DFT results

PBEsol predicts that MoPt3 in Pm-3m has an a of 3.922 Å, a density of 18.74 g cm⁻³, an average nearest-neighbour interatomic distance of 2.774 Å and a mean Pt–neighbor distance (12 nearest neighbors) of 2.774 Å. LDA gives AlB4In in Pmmm (superlattice with 1/1 periodicity) an atomic volume of 9.8 Å^3/atom. TM gives Nb2Pd in I4/mcm a calculated bandgap of 0.00 eV. MACE-MPA-0 (machine-learned potential) predicts that Al4Mn2NiPd in Pmmm (superlattice with 1/1 periodicity) has an atomic volume of 13.2 Å^3/atom.